Simulation summary

Q: What does B3LYP-D4/C-PCM give for the aqueous cleavage of the Si-H bond of Si-H on the dimer of a nine-atom cage cut from Si(100) and capped with H (a cluster model of silicon) by water (helped by NH3) (1 M etchant, 3 more waters treated explicitly, associative channel) (remark: this method missed its lab check)?
A: The Gibbs energy rise at 25 °C (between the two points that set ωB97M-V's barrier) is 117.8 kJ/mol.

Q: What does ωB97X-D3(BJ) give for the complex of WH4Cl2 with AlH2Cl formed when WH3Cl3 and AlH3 exchange ligands in the gas phase (spin-zero state)?
A: The W-Cl distance (bond that the reaction breaks) is 4.14 Å, the W-Cl Mayer bond order (bond that the reaction breaks) is 0.00, the Al-H distance (bond that the reaction breaks) is 3.07 Å, the Al-H Mayer bond order (bond that the reaction breaks) is 0.00, the W-H distance (bond that the reaction forms) is 1.67 Å and the W-H Mayer bond order (bond that the reaction forms) is 0.91.

Task: estimate the ωB97M-V/SMD//B3LYP-D4 result for the second transition state in the aqueous cleavage of the Ge-O bond of Ge(OH)3-OSiH3 (a cluster model of SiGe's oxide) by acid hydrolysis with H3O⁺ (1 further explicit water, etchant at 1 mol/L, associative path; at this point: H transfer).
Answer: Ge-O Wiberg bond order (bond to the leaving group) 0.51, intrinsic atomic orbital charge on the central Ge 1.76 e and intrinsic atomic orbital charge on the leaving O -0.89 e

Task: estimate the HSE06 on r2SCAN geometries result for a Ga atom (with a share of the trapped electrons; neighbours O at 1.88, 1.90 and 1.91 Å; nearest metal In at 2.68 Å; 1.76 Å from the defect) at an O vacancy (charge 0; the missing O was bonded to 1 In, 2 Ga and 1 Zn; nearest metals Ga at 1.8 Å, In at 1.8 Å, Zn at 2.5 Å, Ga at 2.5 Å and Ga at 3.5 Å) in amorphous In-Ga-Zn oxide (In:Ga:Zn = 3:2:1) (remark: such values missed their lab check; a learned potential made the glass).
Answer: quadrupole coupling C_Q of ⁷¹Ga -14.8 MHz and field-gradient asymmetry η 0.39